Calculated properties

Task: estimate the rev-vdW-DF2//r2SCAN+rVV10 result for the reaction Ge-O-H* + ZnEt2 → Ge-O-ZnEt* + C2H6 (next cycle's ligand exchange; following O-H* + GeCl4 → O-GeCl3* + HCl and then O-GeCl3* + H2O → O-GeCl2(OH)* + HCl and then O-GeCl2(OH)* + H2O → O-GeCl(OH)2* + HCl and then O-GeCl(OH)2* + H2O → O-Ge(OH)3* + HCl; the grafted Ge is bonded to one O of the surface) on α-cristobalite SiO2(101) surface with 4.9 single silanol groups/nm² (1.63 nm² cell) (remark: not checked against measurements; other bonds change too).
Answer: final-state energy with the by-product desorbed, referenced to the isolated reactants -1.28 eV, ΔE (separated reactants → adsorbed products, before desorption) -1.57 eV and desorption energy of the gas-phase product 0.29 eV

Q: What does rev-vdW-DF2 give for cyclo[CCHCHCHCHCH]* → cyclo[CCCHCHCHCH]* + H* on Ir(100) (remark: not checked against measurements)?
A: The reaction energy relative to isolated adsorbed species, without coadsorbate interactions is -0.30 eV.

Task: estimate the HSE06-D3(BJ)//r2SCAN+rVV10 result for the reaction I* + H* → HI(g) (recombinative desorption) at facing atoms of two dimer rows (Ge-I and Ge-H) on otherwise hydrogen-covered germanium (001)-(2×1) surface (2.56 nm² cell) (remark: not checked against measurements).
Answer: ΔE_rxn (separated products) 2.85 eV

Task: estimate the rev-vdW-DF2 result for the formation of Rh(1,5-COD)* and cyclo[C(CHCH3)CHCHCHCH]* from Rh(cyclo[C(CHCH3)CHCHCHCH])(1,5-COD)* on Rh(211) (cod: 1,5-cyclooctadiene) (remark: this method puts whole depositions too far uphill; a bond is so stretched that an adsorbate may be little more than its pieces; an adsorbate's ring lies on the surface, and has nearly left its metal).
Answer: reaction energy relative to isolated adsorbed species, without coadsorbate interactions -0.91 eV

Task: estimate the rev-vdW-DF2//r2SCAN+rVV10 result for the reaction SiH3(g) + Cl* → SiH3Cl(g) (abstraction by a radical) at a surface Sn atom next to Ge on Ge(001)-2x1:Cl (2.56 nm² cell) (remark: not checked against measurements).
Answer: energy change on going from the separated reactants to the separated products -1.35 eV, reaction energy ΔE, separated reactants → adsorbed products (before desorption) -1.65 eV and desorption energy of the gaseous product 0.30 eV

Task: estimate the r2SCAN+rVV10 result for the etch step (*Si)3SiCl + Br2(g) → (*Si)2SiBrCl + *SiBr (Br2 breaking the Si-Si back bond) on Si(111), with one Cl on each top Si atom (1.15 nm² cell) (remark: not checked against measurements; a ligand bridges two atoms, which the equation doesn't show; other bonds change too).
Answer: E(product) − E(separated reactants) 2.75 eV

Q: What does PBE0-D3(BJ) on r2SCAN+rVV10 geometries give for the reaction Si-H + H2 → Si-H + H2 of one molecule with one Si-H bond in amorphous SiCN:H with a hydrogen content of 21 at.% (simulation cell Si46N32C26H28) (at one 1.49 Å bond picked as typical, with the attacked Si bonded to 1 H, 1 N and 2 C, and the leaving H to 1 Si) (remark: the same calculation in r2SCAN+rVV10 missed its lab check on reaction energies; the glass is a bond-switching model; this glass's gap and easiest reactions may be those of defects; an exchange, so it measures only a rearrangement of the glass)?
A: The E(reacted glass) + E(gas-phase by-product) − E(pristine glass) − E(gas-phase reactant) is 0.00 eV.

Task: estimate the HSE06-D3(BJ)//r2SCAN+rVV10 result for the ligand transfer F* + SiCl4 → Cl* + SiFCl3, which hands Cl to a top Zr atom (originally bonded to 5 F and 3 O; already with 1 Cl in place of as many F) on surface-fluorinated monoclinic ZrO2(-111) (F coverage: 18.0 atoms/nm²) (1.33 nm² cell) (remark: not checked against measurements; the product has a lower form; the starting surface has a lower form; the surface is metastable, as it has a lower form).
Answer: energy change of reaction, separated reactants to products after desorption 1.00 eV and product desorption energy 0.99 eV

Task: estimate the r2SCAN+rVV10//rev-vdW-DF2 result for the reaction Al(N(CH3)2)(Cp)* → Al(Cp)* + N(CH3)2* on Al/Cu-terminated η2-CuAl(001) (axes b < c < a) (remark: this method puts whole depositions too far uphill).
Answer: reaction energy relative to isolated adsorbed species, without coadsorbate interactions 0.83 eV

Q: What does RPBE//r2SCAN+rVV10 give for the etch step H(g) → H (on the site's neighbour N), with none of the surface's bonds parted (the first reaction of H• near the Si-N back bond (to *NH) of (*N)2(*NH)SiF) on amorphous Si3N4 surface with 4.3 F/nm² and 4.3 NH/nm² (near the site: one N that starts bonded to H at 1.01, Si at 1.69 and Si at 1.71 Å, 1.16 nm² cell) (remark: not checked against measurements; its edge-sharing tetrahedra may be unusually reactive; one patch of a glass that a learned potential made; one site of one small amorphous model; the surface is metastable, as it has a lower form)?
A: The E(product) − E(separated reactants) is -0.61 eV.

Q: What does rev-vdW-DF2 give for SiH2I2* → SiH2I* + I* on Co/Si-terminated CoSi(100) with 1.9 EtCp/nm² preadsorbed (1.56 nm² cell) (remark: not checked against measurements; it may split as it lands)?
A: The reaction energy relative to isolated adsorbed species, without coadsorbate interactions is -0.80 eV.

Task: estimate the optB88-vdW//rev-vdW-DF2 result for CH3CH2CH3(a) → CH3CHCH3(a) + H(a) on Ti5Si3(0001)-Si/Ti (remark: not checked against measurements; the program warned about an electronic state).
Answer: reaction energy relative to isolated adsorbed species, without coadsorbate interactions -1.65 eV

Q: What does rev-vdW-DF2 give for the elementary step cyclo[C(CH(CH2)(CH3))CHCHC(CH3)CHCH]* + O* -> cyclo[C(C(CH2)(CH3))CHCHC(CH3)CHCH]* + OH* on the Ru(10-15) surface (remark: not checked against measurements)?
A: The reaction energy relative to isolated adsorbed species, without coadsorbate interactions is -0.27 eV.

Q: What does rev-vdW-DF2 give for *CH2CCH2 → *CH2CCH + *H over Co(0001) (remark: not checked against measurements; the program warned about an electronic state)?
A: The reaction energy relative to isolated adsorbed species, without coadsorbate interactions is -0.73 eV.

Q: What does RPBE//rev-vdW-DF2 give for I loss from SiI2N(C(CH3)(NCH(CH3)2))(CH(CH3)2)* to give SiIN(C(CH3)(NCH(CH3)2))(CH(CH3)2)* + I* on CoSi2(110) (Co/Si-terminated) (remark: not checked against measurements)?
A: The reaction energy relative to isolated adsorbed species, without coadsorbate interactions is -0.28 eV.

Q: What does r2SCAN+rVV10 give for the reaction As-As + HF → As-F + H-As of one molecule with one As-As bond in a-As2Se3 (at one 2.46 Å bond picked as typical, with the attacked As bonded to 2 Se and 1 As, and the leaving As to 2 Se and 1 As at angles of 88° and 105° to the bond) (remark: this method missed its lab check on reaction energies; a learned potential made the glass)?
A: The energy of reaction from the separated gas molecule and glass, negative when energetically favored is 0.45 eV.